DFT results

r²SCAN+rVV10 gives Se substituting for Bi (Se_Bi) in intermetallic BaMn₂Bi₂ in I4/mmm, No. 139 (substituted fraction x = 1/10) (remark: not the ground state; doubtful: it includes the strain energy of another functional's geometry) a substitution energy of -1.30 eV.